Computed values

Formula, Symmetry, System, Functional, Remark, Result
tetragonal Ag₂CdSiS₄, I-42m, -, PBEsol, doubtful, ε(0) 10
Cd2HgSSe2, Cmc21, -, Stillinger-Weber (force field), -, min. optical phonon freq. at Γ (imag. as negative) 64.88 cm-1
monoclinic AgRhSi₂, P2₁/m, -, HSE06, doubtful, calculated energy gap 0.0 eV
monoclinic C₆H₁₄Cl₄CoP₂, P2₁/c, -, HSE06+D3, -, calculated energy gap 4.7 eV
tetragonal HfSi₃C₂Ge₂, P-4m2, -, PBEsol, -, electronic density of states near the Fermi level (within about 0.2 eV) 0.357 states/eV per atom
orthorhombic CsNaTa₂O₆, Amm2, -, HSE06@PBE, -, calculated energy gap 4.1 eV
cubic BaFe₄InO₇, F-43m, -, PBEsol, not the ground state, cell volume per atom 13 Å3/atom
tetragonal ScZr₄Tl₅, P4/mmm, -, PBEsol, doubtful, electronic density of states near the Fermi level (within about 0.2 eV) 0.761 states/eV per atom
hexagonal Pd₂BiTe, P-6m2, "ε_[1-100] = +2.4%, uniaxial", PBEsol, -, cell volume per atom 22 Å3/atom
tetragonal La₂IrIn₈, P4/mmm, "ε_[110] = +1%, uniaxial", PBEsol, -, electronic density of states near the Fermi level (within about 0.4 eV) 0.406 states/eV per atom; E(ε) − E(0) 0.717 meV/atom; applied uniaxial stress (σ > 0 for tension) 0.895 GPa
FrKMnF5, Pmmm, +1.8% shear strain between [001] and [100], r2SCAN, doubtful, hole effective mass (harmonic mean over directions) 2.647 mₑ
tetragonal AuCu₂Li, I-4m2, +2.4% biaxial (110) strain at constant perpendicular cell length, HSE06, -, calculated energy gap 0.0 eV
VCrPt6, P4/mmm, -, BEEF-vdW, -, electronic density of states near the Fermi level (within about 0.2 eV) 1.022 states/eV per atom; DOS spin polarization near E_F 55.98 %; largest local magnetic moment (spin contribution) 3.026 μ_B
tetragonal VAg₈, I4/mmm, -, PBEsol+DMFT, -, calculated energy gap 0.0 eV
orthorhombic LiC₂N₃, Cmcm, -, LDA, -, cell volume per atom 10 Å3/atom
Ti3WAl2, P4/mmm, -, r²SCAN-L, -, E_f -0.3 eV per atom
RaCrSeO6, P312, at 6 GPa, HSEsol, -, net spin moment 0.2 μB per atom
orthorhombic ScTaO₄, Cmmm, "ε_[010] = -1%, uniaxial", B3LYP, -, calculated E_g^dir 4.133 eV
tetragonal Na₂TlNbO₄, I-42m, (110) plane strained biaxially by -1%, PBEsol, -, hole effective mass (harmonic mean over directions) 1.912 mₑ; E(ε) − E(0) 0.502 meV/atom; mean in-plane stress (negative in compression) -0.421 GPa
triclinic Pd₂CoNiSb₈, P-1, (001) plane strained biaxially by +1.5%, r2SCAN, -, lattice parameter along the a axis 6.442 angstrom; lattice parameter b 6.500 angstrom; lattice parameter c 6.339 angstrom; density ρ 8.165 g/cc; mean nearest-neighbour (NN) spacing 2.582 angstrom; shortest bond length from Sb to its first coordination sphere 2.526 angstrom
Sc4SbTe4, C2/m, +2% uniaxial strain along [001], r²SCAN+SOC, -, calculated energy gap 0.0 eV
trigonal Mg₄Zn₂STe₅, P3m1, lattice fixed to that of Mg₄Sn₂STe₅, r2SCAN, -, electronic density of states near the Fermi level (within about 0.4 eV) 0.137 states/eV per atom
Cu2MoCl6, R-3, +1.5% biaxial strain in the (0001) plane, rev-vdW-DF2, -, cell volume per atom 22 Å3/atom
monoclinic Mg₂SnCdSe₄, C2/m, -, HSE06, -, calculated energy gap 0.8 eV